First-principles data

compound & system & method & frequency of the lowest Γ-point optical mode (negative values denote imaginary frequencies) [cm-1] \\
\hline
ZrTiSe2Te2 & sheet & PBE & 41.24 \\